clean α-Al2O3(0001) slab, surface Al atom (bonded to 5 O; 1.5 Å below the adsorbate-free surface's top heavy atom; one of 2 alike) beside reacted WCl6 (split into Cl5OW (with O from the slab, on Al) and Cl (on Al)), surface coverage 0.73 nm⁻² by r²SCAN on r²SCAN+rVV10 geometries (remark: other products may be lower) → Al Bader charge (ground state) 2.50 e, final-state Bader charge of Al, including the core-hole charge 2.95 e, peak-to-peak variation of the initial-state aluminum 2p3/2 shift among like atoms 0.17 eV